Calculated properties

## Ca3SnSe4 [No. 123], under biaxial strain of -2.4% in the (001) plane, other dimensions fixed
DFT-HSE06 results
theoretical band gap Eg: 0.50 eV

## PbNi2Sn2O7 [I4/mmm]
DFT-PBEsol results
remark: not the ground state
theoretical band gap Eg: 0.00 eV

## Sb4AlNAs4 [No. 82], +1% [110] uniaxial strain
DFT-r2SCAN results
theoretical band gap Eg: 0.00 eV

## Ga5As4Sb [I-4m2]
HSEsol results
theoretical band gap Eg: 0.91 eV

## wurtzite BeTe [No. 186], biaxial ε∥ = +1.5%, (11-20) plane
DD-RSH-CAM results
theoretical band gap Eg: 3.02 eV
measured: unstrained BeTe (F-43m): band gap = 2.8 eV (indirect)

## Sc3AlN4 [No. 139], at p = 2.5 GPa
TASK results
remark: doubtful: the run may have ended in a false, metastable or unconverged electronic or spin state
theoretical band gap Eg: 1.22 eV

## In2Se [No. 164]
HSE12s results
theoretical band gap Eg: 0.00 eV

## TaZr2S6 [No. 164], lattice fixed to that of TaZr2Se6
optB88-vdW results
theoretical band gap Eg: 0.00 eV